{"formula": "TiN(111), with a full layer of O in the places of the next N, and H on one O in three versus amorphous SiO2 with 4.1 OH per nm²", "case": "initial uptake of (benzene)(1,3-cyclohexadiene)ruthenium with no inhibitor, precursor at 10 Pa", "xc": "transition-state theory on rev-vdW-DF2//r2SCAN+rVV10 (no better than guessing on published processes)", "remark": "this method missed its lab check on sticking probabilities; first steps on ideal surfaces, not a film's selectivity; one patch of a glass that a learned potential made; the limits are for a further step that takes 1 s or no time; the slab has a lower form; this approach missed its lab check on selectivity; uptake on SiO2 may be too low; uptake on oxidised TiN may be too low", "lower bound on log₁₀(r_TiN,ox/r_SiO2) for oxidized TiN at 150 °C": -13.9, "lower bound on log₁₀(r_TiN,ox/r_SiO2) for oxidized TiN at 250 °C": -13.7, "lower bound on log₁₀(r_TiN,ox/r_SiO2) for oxidized TiN at 350 °C": -13.6, "upper end of the estimated range of log10 of the oxidized TiN to SiO2 uptake rate ratio at 150 °C": -7.8, "upper end of the estimated range of log10 of the oxidized TiN to SiO2 uptake rate ratio at 250 °C": -3.5, "upper end of the estimated range of log10 of the oxidized TiN to SiO2 uptake rate ratio at 350 °C": -0.5}